DFT results

Ti$_{2}$HfC$_{2}$ (space group C2/c) | r²SCAN | shear modulus: 123 GPa | Young's modulus: 301 GPa
Bi$_{3}$Au$_{2}$ (space group P6$_{3}$/mmc) | r²SCAN | shear modulus: 8 GPa | Young's modulus: 24 GPa
Tl2HfF6 (space group P-3m1) | r²SCAN | shear modulus: 12 GPa | Young's modulus: 32 GPa
Sc2NbNi9 (space group P63/mmc) | r²SCAN | shear modulus: 83 GPa | Young's modulus: 217 GPa
Ti7RuAl24 (space group P4/mmm) | r²SCAN | shear modulus: 97 GPa | Young's modulus: 228 GPa
Ti$_{3}$GaN$_{2}$ (space group P6$_{3}$/mmc) | r²SCAN | shear modulus: 127 GPa | Young's modulus: 314 GPa
Al$_{4}$Mn$_{13}$Sb$_{2}$Si$_{2}$O$_{28}$ (space group C2/m) | r2SCAN+U | shear modulus: 55 GPa | Young's modulus: 147 GPa
Nb$_{7}$NiBa$_{8}$O$_{28}$ (space group Cm) | r²SCAN | shear modulus: 13 GPa | Young's modulus: 37 GPa
SnW12Mo11O48 (space group Cmmm) | r2SCAN+U | shear modulus: 99 GPa | Young's modulus: 261 GPa
AlHo$_{3}$N (space group Pm$\bar{3}$m) | r²SCAN | shear modulus: 76 GPa | Young's modulus: 182 GPa
Sc$_{2}$CdO$_{4}$ (space group Pnma) | r²SCAN | shear modulus: 63 GPa | Young's modulus: 167 GPa
MnPt8 (space group I4/mmm) | r²SCAN | shear modulus: 84 GPa | Young's modulus: 227 GPa